LaPt4Ga [Cmmm] by r2SCAN → states at the Fermi level 0.27 per eV per atom
Y2SbO2 [I4/mmm] by r2SCAN → states at the Fermi level 0.13 per eV per atom
orthorhombic ZrTi5Co6 [Cmmm] by r2SCAN → states at the Fermi level 0.57 per eV per atom
hexagonal LaPdAu [P-62m] by r2SCAN → states at the Fermi level 0.46 per eV per atom
orthorhombic YNiGa3Al [Cmcm] by r2SCAN → states at the Fermi level 0.31 per eV per atom
tetragonal CaIr2Ga2 [I4/mmm] by r2SCAN → states at the Fermi level 0.23 per eV per atom
monoclinic Y4BiSbSe2 [P2/m] by r²SCAN+rVV10 → states at the Fermi level 0.38 per eV per atom
orthorhombic La2In3Sn3 [Pmmm] by r2SCAN → states at the Fermi level 0.49 per eV per atom
tetragonal Sr2Ag2Au4Al [I4/mmm] by r2SCAN → states at the Fermi level 0.31 per eV per atom
orthorhombic Zr2TiN [Immm] by r2SCAN → states at the Fermi level 0.60 per eV per atom
NiS [P63/m] by r2SCAN → states at the Fermi level 0.49 per eV per atom
triclinic CoNiPd2 [P-1] by r2SCAN → states at the Fermi level 0.82 per eV per atom
monoclinic AgZn4Ga [C2/c] by r2SCAN → states at the Fermi level 0.25 per eV per atom
monoclinic LiV6O13 [C2/m] by r²SCAN+U → states at the Fermi level 0.092 per eV per atom
V2Rh3Pd3 [Pmmm] by r2SCAN → states at the Fermi level 0.93 per eV per atom
orthorhombic Yb2PdGe6 [Cmce] by r2SCAN → states at the Fermi level 0.61 per eV per atom
orthorhombic Mg3Pt4Ga4 [Immm] by r2SCAN → states at the Fermi level 0.37 per eV per atom
tetragonal VAuGa [P4/nmm] by r2SCAN → states at the Fermi level 0.58 per eV per atom
rhombohedral PtRhTe3 [R-3m] by r²SCAN+rVV10 → states at the Fermi level 0.51 per eV per atom
NbMo3Fe8 [P3m1] by r2SCAN → states at the Fermi level 0.60 per eV per atom
hexagonal Sc3Mg3PdAu2 [P-62m] by r2SCAN → states at the Fermi level 0.95 per eV per atom
tetragonal La2MgIr4Sn3 [P-4m2] by r2SCAN → states at the Fermi level 0.58 per eV per atom
orthorhombic Mo9Se11 [Cmcm] by r2SCAN → states at the Fermi level 0.55 per eV per atom
orthorhombic HfNb2Mn [Immm] by r2SCAN → states at the Fermi level 0.71 per eV per atom